DFT results

* Sr2CoWS6 in Fm-3m, at 8 GPa: LDA theoretical bandgap energy 0.00 eV
* ordered CdSe0.75Te0.25 in P3m1, -1.5% uniaxial strain parallel to [0001]: PBEsol volume per atom 29.4 Å^3/atom
* AlBN2 in Cm: r2SCAN theoretical lowest direct band-gap energy E_dir 3.482 eV
* Ag3Nb in Pm-3m: PBE formation energy 0.57 eV per atom
* Sn3TiSe8 in P2/m, biaxially strained by +2.25% in the (100) plane: vdW-DF2 (remark: doubtful: it relaxed to a cell whose proportions differ from the given one's by over 8%) density of states N(E) averaged over approximately E_F ± 0.4 eV 0.688 states/eV per atom, E_strained − E_unstrained 5.628 meV atom⁻¹, mean in-plane stress σ_∥ (positive = tensile) 1.300 GPa
* SiO2 in C2/c, biaxially strained by -0.8% in the (010) plane: Tersoff (force field) E_strained − E_unstrained 0.761 meV atom⁻¹, mean in-plane stress σ_∥ (positive = tensile) -0.957 GPa
* ordered Cd0.75Hg0.25S in P3m1: PBEsol volume per atom 25.0 Å^3/atom
* ordered Ba0.5Sr0.5Cd2As2 in P-3m1: r2SCAN theoretical bandgap energy 0.65 eV